Simulation summary

At the transition-state theory on rev-vdW-DF2//r2SCAN+rVV10 level, the reaction N-H* + HfCp2Cl2 → N-Hf(C5H5)2Cl* + HCl (HfCp2Cl2 = dichlorobis(cyclopentadienyl)hafnium) at a full inhibitor layer of acetic acid (bound by AcOH + NH2* → C2H3O2* + NH3; 4.3 per nm²) on amorphous Si₃N₄ film surface with NH₂ and NH site densities of 4.3 and 4.3 nm⁻², respectively (1.16 nm² cell, gas at 10 Pa) (remark: not checked against measurements; a higher saddle may lie on the way; a spectator ligand has slipped on or left its metal; its edge-sharing tetrahedra may be unusually reactive; one patch of a glass that a learned potential made; the slab has a lower form; with estimated vibrations) shows a log10(r_net / s⁻¹) per site at 150 °C, competing reactions neglected of -37.4, a log10(r_net / s⁻¹) per site at 250 °C, competing reactions neglected of -30.7 and a log10(r_net / s⁻¹) per site at 350 °C, competing reactions neglected of -26.2.

At the CCSD(T)//ωB97X-D3(BJ) level, the gas-phase dissociative ionization e⁻ + Ca(OH)2 → Ca(OH)⁺ + OH + 2 e⁻ (remark: not checked against measurements) shows a thermochemical threshold at 0 K of 10.26 eV.

At the HSE06-D3(BJ)//r2SCAN+rVV10 level, the reaction O-SiH2(NHtBu)* + NH3 → O-SiH2(NH2)* + tBuNH2 (co-reactant's ligand exchange; following O-H* + SiH2(NHtBu)2 → O-SiH2(NHtBu)* + tBuNH2; the grafted Si is bonded to one O of the surface) on α-cristobalite SiO₂(101) surface with a single-silanol density of 4.9 nm⁻² (1.63 nm² cell) (remark: r2SCAN+rVV10 missed its lab check on barriers; a higher saddle may lie on the way; a lower path may exist) shows an Ea from the adsorbed state of 0.95 eV, a transition-state energy relative to the separated reactants of 0.27 eV and a maximum uphill energy along the full pathway through desorption, from any state to any later one of 1.13 eV.

At the r2SCAN+rVV10 on rescaled r2SCAN geometries level, the bound N–vacancy pair, with the vacancy on the Si site, in trinickel silicide (#221) (N next to 1 Si and 4 Ni, including the vacancy's formation, N taken from N2 gas, removed Si referred to the pure element) (remark: not checked against measurements) shows a dissolution energy neglecting zero-point vibrations of 4.61 eV and a heat of solution with the ZPE correction calculated in r2SCAN of 4.64 eV.

According to ωB97M-V/C-PCM//B3LYP-D4, the wet-etch step in which aqueous HF₂⁻ breaks the Si-Ge bond of the SiGe cluster model Si(GeH₃)₂(OH)-GeH₃ (3 further explicit waters, etchant at 1 mol/L, associative path) (remark: this method missed its lab check; the change with temperature is unreliable; ωB97M-V's barriers for Ge and SiGe are far above those from measured etch rates) has a log10(k_Eyring/s⁻¹) per bond at 80 °C with 1 mol/L etchant of 2.0.

According to RPBE, interstitial Cu in Cu2Al3 (P-3m1) (remark: not checked against measurements) has an effective energy of formation of the defect at 300 °C, stoichiometric crystal of 0.34 eV.

According to rev-vdW-DF2//r2SCAN+rVV10, the reaction CH3* + H* → CH4(g) (recombinative desorption) at facing atoms of two dimer rows (Ge-CH3 and Ge-H) on otherwise H-passivated Si(001)-2×1 surface (2.36 nm² cell) (remark: r2SCAN+rVV10 missed its lab check on barriers; a state with two lone dangling bonds may have a lower, spin-polarized form) has a ΔE‡ (from the start of the path) of 2.04 eV and a backward barrier from the adsorbed products of 0.85 eV.

According to PBE0-D3(BJ)//ωB97X-D3(BJ), the gas-phase ion-pair formation e⁻ + SiHMeCl2 → SiMeCl2⁺ + H⁻ + e⁻ (remark: not checked against measurements) has a thermochemical threshold at 0 K of 10.45 eV.

At the harmonic transition-state theory on r2SCAN+rVV10//rev-vdW-DF2 level, the surface reaction cyclo[C(CHCH₂)CHCHCHCH](ads) → cyclo[C(CHCH)CHCHCHCH](ads) + H(ads) on Rh(211) (remark: the same calculation in rev-vdW-DF2 missed its lab check on barriers; the slab's lower magnetic state isn't used) shows a log10(kf/s⁻¹) at 200 °C of 6.3, a log10(kf/s⁻¹) at 300 °C of 7.5, a log10(kf/s⁻¹) at 400 °C of 8.3 and a log10 of the backward rate constant in site⁻¹ s⁻¹ at 300 °C and unit coverages of 7.9.

At the r2SCAN+rVV10 level, adsorbed HBr on bare Ni(111) (coverage 1.20 per nm², intact) (remark: at best metastable, as a reacted form is lower in r2SCAN+rVV10) shows a Bader charge on the adsorbate (net, positive for electron loss) of 0.06 e, a change in work function on adsorption (ΔΦ) of -0.60 eV and an absolute Hirshfeld spin moment of the adsorbate of 0.02 μB.

At the HSE06 on r2SCAN geometries level, an O atom (bonded to 3 In and 1 Zn; 3.65 Å from the defect) at an O vacancy holding one H (charge +1; as H on metal; the missing O was bonded to 1 In, 1 Ga and 1 Zn; nearest metals Ga at 1.7 Å, Zn at 1.9 Å, In at 2.9 Å, Zn at 3.5 Å and Ga at 3.5 Å) in amorphous indium gallium zinc oxide with an atomic ratio of In:Ga:Zn = 1:2:1 (remark: such values missed their lab check; a learned potential made the glass; includes a lasting rearrangement of the glass) shows a nuclear quadrupole coupling constant C_Q of ¹⁷O of -2.93 MHz.

According to transition-state theory on r2SCAN+rVV10, the reaction Si-O + H2O → Si-OH + H-O of one molecule with one Si-O bond in amorphous fluorinated silicon oxide (SiOF) with 7 at.% fluorine (simulation cell Si₃₆F₈O₆₈) (at one 1.62 Å bond picked as typical, with the attacked Si bonded to 4 O, and the leaving O to 2 Si at an angle of 150° to the bond) (remark: not checked against measurements; the glass is a bond-switching model; no tunnelling or back reaction) has a log10 of the pre-exponential factor in s⁻¹ at 25 °C, including the zero-point contribution of 12.7, a log10 of the rate constant in s⁻¹ from the pre-reaction complex at 400 °C of -1.5, a log10 of the number of reactions per bond per second at 400 °C when equilibrated with the gas at 1 bar of -4.9, a log10 of the pre-exponential factor in s⁻¹ at 400 °C, including the zero-point contribution of 11.8, a log10 of the rate constant in s⁻¹ from the pre-reaction complex at 900 °C of 3.9 and a log10 of the number of reactions per bond per second at 900 °C when equilibrated with the gas at 1 bar of -0.6.

According to BEEF-vdW on rescaled rev-vdW-DF2 geometries, inward diffusion of O at the stepped Ir(211) surface (the most weakly bound atom of an adsorbed layer of 9.6 O atoms/nm² (7 per cell), with the others left on the surface, from its most stable site on the surface to that up to 2.15 Å deep) (remark: not checked against measurements; the saddle leads to a state with another adatom moved) has an Ea (overall, without ZPE) of 1.75 eV.

According to r2SCAN+rVV10, K adatom on freestanding monolayer 1T-PtS₂ has a stable charge state at midgap Fermi level of 1 e.

At the r²SCAN level, an interstitial B atom in diamond cubic silicon (in the lowest form on its migration path) (remark: a rival form or path lies close; this method missed its lab check) shows a minimum principal component of the elastic dipole tensor, charge state +1, Fermi level at the valence band maximum (positive for expansion) of -3.8 eV, an intermediate principal component of the defect elastic dipole in charge state +1, Fermi energy at the valence-band maximum, positive for a defect that expands the host of -1.4 eV and a highest principal component of the elastic dipole tensor, P_max (charge state +1, Fermi level at the valence band maximum, positive for expansion of the host) of -1.4 eV.

According to r2SCAN+rVV10, the reaction O-[C4H12NSi]* + HfCpCl3 → O-Hf(C5H5)Cl2* + [C4H12NSi]Cl (HfCpCl3 = trichloro(cyclopentadienyl)hafnium) at a full inhibitor layer of bis(dimethylamino)dimethylsilane (bound by SiMe2(NMe2)2 + H* → SiC4H12N* + C2H7N; 1.7 per nm²) on amorphous HfO₂ with 6.7 OH per 100 Å² of surface (1.19 nm² cell) (remark: not checked against measurements; one patch of a glass that a learned potential made) has an energy change of reaction from isolated reactants to adsorbed products of 0.36 eV and a ΔE, separated reactants → separated products of 0.33 eV.

At the RPBE-D3//r2SCAN+rVV10 level, AlMe2(OiPr) adsorbed on bare InP(110) (coverage 0.68 per nm², intact) (remark: the same calculation in r2SCAN+rVV10 missed its lab check; counts from the monomer, though the vapour can be largely dimers) shows an adsorption energy (negative if bound) of -1.53 eV.

According to r2SCAN+rVV10//rev-vdW-DF2, the reaction cyclo[CH2CH2CH2CHCH]* → cyclo[CH2CH2CHCHCH]* + H* on W(110) (remark: the same calculation in rev-vdW-DF2 missed its lab check) has an activation energy (Ea) relative to the adsorbed reactant state of 0.33 eV and a transition-state energy referenced to the vapour-phase reactant of -1.99 eV.

According to RPBE//rev-vdW-DF2, the reaction Al(Me-amd)Cl* → Al(Me-amd)* + Cl* on Al-terminated RuAl(100) (Me-amd: N,N'-dimethylacetamidinate) (remark: this method puts whole depositions too far uphill) has a reaction energy relative to isolated adsorbed species, without coadsorbate interactions of 0.25 eV.

According to r2SCAN+rVV10, a perovskite (SrHfO₃)_8 cell with Mg occupying 1 and Nb occupying 2 of the Hf positions (lowest arrangement found, stress-free, space group P-1, pseudocubic axes a ≤ b ≤ c) (remark: this method missed its lab check) has a soft-mode frequency (E ∥ a) of 184 1/cm, a polar soft-mode frequency ωSM along b of 84 1/cm, a frequency of the c-polarised soft phonon of 160 1/cm, a ratio of the soft-mode dielectric strength to the ionic permittivity along a of 0.14, a ratio of the soft-mode dielectric strength to the ionic permittivity along b of 0.11 and a fractional soft-mode contribution to ε_ion along c of 0.23.

At the transition-state theory on r2SCAN+rVV10 level, the reaction O-H* + Hf(OiPr)4 → O-Hf(OiPr)3* + iPrOH (Hf(OiPr)4 = tetraisopropoxohafnium) on Cu₂O(100) with a bridging OH density of 5.6 nm⁻², as a model of the native oxide on Cu (1.43 nm² cell, gas at 10 Pa) (remark: this method missed its lab check on sticking probabilities; crowded by its periodic images; includes a rearrangement of the surface) shows an Arrhenius Ea of the reaction from the adsorbed state at 250 °C of 0.23 eV, a log10 A (s⁻¹), reaction from the adsorbed state, 250 °C of 14.2 and a log10 of the surface reaction rate constant relative to the adsorbed state, k in s⁻¹, T = 250 °C of 12.0.

According to r²SCAN, an O atom (neighbours Ga at 1.85 Å (which has 5 O), Zn at 2.10 Å (4 O), Zn at 2.10 Å (4 O), In at 2.17 Å (6 O); 2.37 Å from the defect) at interstitial H (charge -1; as H on metal; nearest metals In at 1.8 Å, Zn at 1.9 Å, Zn at 1.9 Å, Zn at 2.3 Å and Ga at 3.2 Å) in amorphous indium gallium zinc oxide with an atomic ratio of In:Ga:Zn = 2:1:1 (remark: such values missed their lab check; a learned potential made the glass; usually not the lowest form at this charge) has a nuclear quadrupole coupling constant C_Q of ¹⁷O of 3.36 MHz and an electric-field-gradient (EFG) asymmetry η of 0.66.

At the ωB97M-V//ωB97X-D3(BJ) level, gaseous GeMe3(StBu) (name: (tert-butanethiolato)trimethylgermane) (remark: the ion is at best metastable) shows a share of the attached electron's orbital in the relaxed anion not accounted for by the isolated atoms' occupied shells of 5 % and an rms radius of the anion orbital holding the extra electron after geometry relaxation of 2.4 angstrom.

At the CCSD(T)//ωB97X-D3(BJ) level, Cl⁻ production by DEA to gas-phase Zr(SiH₃)Cl₃ with Zr(SiH₃)Cl₂ as the neutral fragment (remark: not checked against measurements) shows a thermochemical threshold at 0 K of 1.61 eV.

According to r2SCAN+rVV10, the reaction [C2H5O]* + Hf(NEtMe)4 → NEtMe* + [C2H5O]Hf(NEtMe)3 (Hf(NEtMe)4 = tetrakis(ethylmethylamido)hafnium) at a full inhibitor layer of ethanol (bound by EtOH → C2H5O* + ½ H2; 5.7 per nm²) on clean Ru(0001) surface (1.57 nm² cell) (remark: not checked against measurements) has an energy change of reaction from isolated reactants to adsorbed products of -0.74 eV.

At the harmonic transition-state theory on rev-vdW-DF2 level, loss of one Cl atom from adsorbed SiCl₄ to the surface, forming SiCl₃* and Cl*, on Si-terminated NiSi₂(111) (remark: this method missed its lab check on barriers) shows a log10(kf/s⁻¹) at 200 °C of 5.9, a log10(kf/s⁻¹) at 300 °C of 7.0, a log10(kf/s⁻¹) at 400 °C of 7.8, a log10 of the backward rate constant in site⁻¹ s⁻¹ at 300 °C and unit coverages of -2.3 and a log10 γ at 300 °C, γ = reaction probability per gas-surface collision of -5.6.

At the vdW-DF2 level, adsorbed F₂ on bare Co(0001) (coverage 1.19 per nm², reacted: split into 2 × F (on Co), 1 F-F bond opened) shows a shortest bond length between an F atom of the adsorbate and an Co atom of the surface of 2.07 angstrom.

According to r²SCAN, O-doped wurtzite Al₀.₆₇Sc₀.₃₃N with O on 6.25% of anion sites and charge-compensating vacancies on 2.08% of cation sites (stress-free, one quasi-random Al31Sc16N45O3 cell, uniform polarization reversal through the layered hexagonal structure) (remark: the same calculation in r2SCAN+rVV10 missed its lab check; real films switch at far lower fields) has an intrinsic switching field from the maximum slope of the energy path, forward of 14.5 MV/cm and an intrinsic coercive field for backward switching, from the steepest slope of the energy path of 14.2 MV/cm.

According to r²SCAN, the bound O–vacancy pair, with the vacancy on the Ti site, in titanium aluminide (#123) (O next to 2 Al and 3 Ti) (remark: run without spin, though r2SCAN would give the crystal moments) has a shortest oxygen-aluminum distance of 2.02 angstrom, a shortest oxygen-titanium distance of 2.04 angstrom and a d(O–V_Ti) with the vacancy at the nearest ideal Ti site of 1.89 angstrom.

According to ωB97M-V/C-PCM//B3LYP-D4, the aqueous cleavage of the Si-N bond of Si(NH2)3-N(SiH3)2 (a cluster model of silicon nitride) by HF (3 further explicit waters, etchant at 1 mol/L, associative path) (remark: this method missed its lab check) has a Gibbs free energy of the reactant complex relative to the separated reactants at 25 °C of 17.5 kJ/mol, a free energy of the Si–F bond-forming transition state TS1 relative to the isolated reactants at 25 °C of 23.4 kJ/mol, a free energy of intermediate 1 (adduct) at 25 °C with respect to the separated reactants of -29.7 kJ/mol, a free energy of the second transition state (2 hydrogen transfers) with respect to the isolated reactants at 25 °C of 16.6 kJ/mol, a Gibbs energy ΔG of the 2nd intermediate (addition complex) relative to the infinitely separated reactants at 25 °C of 11.8 kJ/mol and a ΔG(TS3, Si–O formation) vs. separated reactants at 25 °C of 32.0 kJ/mol.

At the detailed balance with unit sticking on r2SCAN+rVV10//rev-vdW-DF2 level, Mo(CO)₆ adsorbate on Mo₃Si(110), Si-terminated (remark: the same calculation in rev-vdW-DF2 missed its lab check on binding energies) shows a common logarithm of the desorption rate coefficient k_des in s⁻¹ at 200 °C of 11.7, a common logarithm of the desorption rate coefficient k_des in s⁻¹ at 300 °C of 12.5 and a common logarithm of the desorption rate coefficient k_des in s⁻¹ at 400 °C of 13.0.

According to r2SCAN+rVV10, the band of the antisymmetric Mo-F stretch of F bonded to Mo (4 modes per cell) at the reacting site before the step O-MoF5* + H2O → O-MoF4(OH)* + HF (earlier: MoF6 binds at O-H and loses F as HF) on hydroxyl-covered (0001) face of alpha-Al₂O₃ with 15.3 bridged OH groups/nm² (1.4 nm² cell) (remark: such values missed their lab check in r2SCAN+rVV10; less sure, as it couples to atoms that were held) has an intensity-weighted band centre (harmonic) of 616 1/cm and a harmonic vibrational frequency upon H-to-D isotopic substitution of 611 1/cm.